First-principles data

DFT-PBE predicts that triclinic Fe2Hf2Ta2O11 (space group No. 2) has an E_form of -2.58 eV atom⁻¹.
DFT (r2SCAN) predicts that tetragonal BeB2C2 (space group No. 118) has an E_form of 0.10 eV atom⁻¹.
DFT-PBE gives pyrite-type SiN2 an E_form of -0.46 eV atom⁻¹.
DFT (r2SCAN) predicts that orthorhombic Zn3CoO4 (space group No. 31) has an E_form of -1.50 eV atom⁻¹.
r2SCAN+D4 gives monoclinic Si2OF6 (space group No. 12) an E_form of -3.34 eV atom⁻¹.
r2SCAN+U gives CuNi2O3 (space group C2/c) an E_form of -1.06 eV atom⁻¹.
DFT (r2SCAN) predicts that Ta3Fe2Si3 (space group Cmcm) has an E_form of -0.49 eV atom⁻¹.
r2SCAN+D4 gives PCl4 (space group Cm) an E_form of -0.79 eV atom⁻¹.